Simulation summary

compound	space group	case	method	remark	result
α-SnO	P4/nmm	F on O's site next to a vacancy of O	HSE06	-	metastable (2+/3+) level relative to the valence band maximum 0.36 eV; metastable (2+/3+) level's depth below the conduction band minimum 0.25 eV; metastable (+/2+) level relative to the valence band maximum 0.03 eV; metastable (+/2+) level's depth below the conduction band minimum 0.59 eV
tetragonal YSc<sub>2</sub>AlC(101) slab	P4/mmm, #123	outermost layer YSc, subsurface ScAlC and, on the other side, outermost layer ScAlC, subsurface YSc	r2SCAN	-	γ<sub>avg</sub> 2.02 J/m2; tensile surface stress averaged over both faces and all in-plane directions 1.1 N/m
HfO<sub>2</sub>	-	Hf vacancy migration, polar orthorhombic, charge state -4	RPA+ on HSE06's orbitals	In 96 sites r2SCAN's value is 4.78 eV, so it may not be converged with the cell's size; r2SCAN's value in the smaller cell, where this and the later corrections are taken, differs from the larger cell's by 0.23 eV; not checked against measurements	migration barrier for the second-shortest hop (3.47 Å) 4.74 eV
tetragonal AgCd<sub>2</sub>GaS<sub>4</sub>	I-42m, #121	Ga<sub>Cd</sub> defect, in the growth regime where the defect forms most readily	r2SCAN with HSE06 band edges	-	formation energy at the VBM for charge state +1 -1.04 eV; formation energy at the VBM for charge state 0 1.03 eV; formation energy at the VBM for charge state -1 3.81 eV
4H-SiC	P6<sub>3</sub>mc, #186	S<sub>C</sub>-C<sub>i</sub> associate	HSE06	S_C–C_i(-1) has rearranged away from the named sites; shallow levels aren't counted	lowest stable charge state -1 e
rhombohedral CdIn<sub>4</sub>As<sub>4</sub>S(11-20) slab	R3m, #160	outermost layer CdIn<sub>4</sub>As<sub>4</sub>S, subsurface CdIn<sub>4</sub>As<sub>4</sub>S, from the bulk band edges	HSE06	-	valence band maximum below the vacuum level 5.18 eV
LaAs2	P21/c	C on As's site, site 4e at 0.28 0.62 0.45	r2SCAN+rVV10 with HSE06 band edges	-	(0/+) level relative to the valence band maximum 0.12 eV; (0/+) level's depth below the conduction band minimum 0.28 eV; (-/0) level relative to the valence band maximum 0.22 eV; (-/0) level's depth below the conduction band minimum 0.18 eV
tetragonal GaMoO<sub>4</sub>(100) slab	I4<sub>1</sub>md, #109	outermost layer O, subsurface GaMoO<sub>2</sub>, from the bulk band edges	r2SCAN+U	-	electron affinity χ 4.71 eV
orthorhombic ordered Ga<sub>0.25</sub>Al<sub>0.75</sub>N(110) slab	Pmn2<sub>1</sub>, #31	outermost layer GaN, subsurface AlN, from the bulk band edges	r2SCAN	-	electron affinity χ 2.05 eV
monoclinic ZrSnF<sub>6</sub>	P2/c, #13	Al<sub>Zr</sub> defect	r2SCAN+rVV10 with HSE06 band edges	further charges may be stable	ZPL energy for electron capture by the 0 charge state 3.47 eV; relaxation energy for electron capture in charge state 0 1.69 eV; average phonon energy ⟨ħω⟩ for electron trapping at a defect of charge 0 53 meV; lower bound on the Huang–Rhys factor S for electron capture in charge state 0 31.6; classical nonradiative multiphonon (NMP) barrier for electron capture in charge state 0 0.47 eV; luminescence band maximum for radiative capture of an electron by the defect with charge 0 1.78 eV
monoclinic Ca<sub>6</sub>Ni<sub>5</sub>O<sub>15</sub>(010) slab	P2<sub>1</sub>, #4	outermost layer Ca<sub>2</sub>O, subsurface CaO, from the bulk band edges	r2SCAN+U	-	valence band maximum below the vacuum level 4.31 eV
AgAl3As2Te2	P-4m2	Te on Al's site, site 2f at 0.5 0.5 0.28, in the growth that favours it most	r2SCAN+rVV10 with HSE06 band edges	-	formation energy (E<sub>F</sub> = E<sub>g</sub>/2) 1.76 eV